With DFT (r2SCAN), we obtain for orthorhombic CaMnOS (Pnma) a nearest neighbours (Mn–O) of 1.95 Å, a nearest neighbours (Ca–O) of 2.29 Å and a nearest neighbours (Mn–S) of 2.44 Å.
With DFT (r2SCAN), we obtain for orthorhombic BaRh2Al5 (Immm) a nearest neighbours (Rh–Al) of 2.35 Å and a nearest neighbours (Ba–Al) of 3.57 Å.
With DFT (r2SCAN), we obtain for monoclinic Na5GaPb2 (P21/m) a nearest neighbours (Ga–Pb) of 2.59 Å and a nearest neighbours (Na–Pb) of 3.08 Å.
Calculations on orthorhombic CrCo2Os (Cmcm) with DFT (r2SCAN) yield a nearest neighbours (Co–Co) of 2.50 Å, a nearest neighbours (Co–Os) of 2.54 Å and a nearest neighbours (Cr–Co) of 2.55 Å.
Calculations on ScZn3P3 (P63/mmc) with DFT (r2SCAN) yield a nearest neighbours (Zn–P) of 2.26 Å and a nearest neighbours (Sc–P) of 2.73 Å.
With r²SCAN+rVV10, we obtain for tetragonal CuIn4AlSe8 (P-42m) a nearest neighbours (Al–Se) of 2.41 Å, a nearest neighbours (Cu–Se) of 2.42 Å and a nearest neighbours (In–Se) of 2.56 Å.
Calculations on monoclinic Cs3Mn2O4 (P21/c) with r²SCAN+U yield a nearest neighbours (Mn–O) of 1.88 Å and a nearest neighbours (Cs–O) of 2.88 Å.
Calculations on cubic PaFe3B (Pm-3m) with DFT (r2SCAN) yield a nearest neighbours (Fe–B) of 1.98 Å and a nearest neighbours (Pa–Fe) of 2.79 Å.